First-principles data

When Co₅Pt₆W in Cmmm is calculated with PET-OMat-S (machine-learned potential) (remark: without LO-TO splitting), the ω_max(Γ) is 236 cm-1. When Al₂CaTe₄ in I422 is calculated with DFT (PBEsol) (remark: without LO-TO splitting), the ω_max(Γ) is 341 cm-1. We ran SevenNet-0 (machine-learned potential) on BiO₆ScSr₂ in P2₁/c (remark: without LO-TO splitting) and found that its ω_max(Γ) is 633 cm-1. When Ba4AgGe in C2/c is calculated with PET-OMAD-S (machine-learned potential) (remark: without LO-TO splitting), the ω_max(Γ) is 108 cm-1. We ran SevenNet-0 (machine-learned potential) on VCo2NiSi5 in P3m1 (remark: without LO-TO splitting) and found that its ω_max(Γ) is 368 cm-1. When CoFe₂MnNi₂ in P4mm is calculated with MEAM (force field) (remark: without LO-TO splitting), the ω_max(Γ) is 262 cm-1. We ran SevenNet-l3i5 (machine-learned potential) on Ge₂MoSi₄W₂ in I4mm (remark: without LO-TO splitting) and found that its ω_max(Γ) is 452 cm-1. When CN₃Nb₂Ti₂ in C2/m is calculated with DFT (PBEsol) (remark: without LO-TO splitting), the ω_max(Γ) is 732 cm-1. We ran DFT (PBEsol) on AgAlLa₄Zn₂ in R3̄m (remark: without LO-TO splitting) and found that its ω_max(Γ) is 214 cm-1. When AlAs₄BGa₂ in Cm is calculated with PET-OMat-S (machine-learned potential) (remark: without LO-TO splitting), the ω_max(Γ) is 582 cm-1. We ran DFT (PBEsol) on AgClCs₂ in Cmcm (remark: without LO-TO splitting) and found that its ω_max(Γ) is 136 cm-1. When Hf3Se in Cmcm is calculated with DFT (PBEsol) (remark: without LO-TO splitting), the ω_max(Γ) is 214 cm-1.